* a-InGaZnO (In:Ga:Zn = 4:2:3), Zn atom (bonded to 4 O; 2.52 Å from the defect) at interstitial H (charge +1; as a hydroxyl; nearest metals Zn at 2.5 Å, In at 2.6 Å, In at 2.9 Å, In at 3.1 Å and Ga at 3.2 Å): HSE06 on r²SCAN geometries (remark: such values missed their lab check; a learned potential made the glass) ⁶⁷Zn quadrupole coupling constant (C_Q) -20.8 MHz
* glassy InGaZnO$_4$, Zn atom (bonded to 4 O; to 5 O without the defect; 1.90 Å from the defect) at an O vacancy (charge 0; the missing O was bonded to 1 In and 3 Zn; nearest metals Zn at 1.7 Å, Zn at 1.9 Å, In at 2.0 Å, Zn at 2.5 Å and Ga at 3.5 Å): HSE06 on r²SCAN geometries (remark: such values missed their lab check; a learned potential made the glass; it may ionize in a larger cell) ⁶⁷Zn quadrupole coupling constant (C_Q) 30.4 MHz